Computed values

r²SCAN+rVV10 run on KIn(SH)4 (I-4) finished: volume = 20 Å³ per atom
DFT (r2SCAN) run on KTeOF5 (P4/nmm) finished: volume = 18 Å³ per atom
DFT (r2SCAN) run on NaSr3Pb3Cl13 (R3) finished: volume = 29 Å³ per atom
r²SCAN+rVV10 run on CsCu7 (P-3m1) finished: volume = 22 Å³ per atom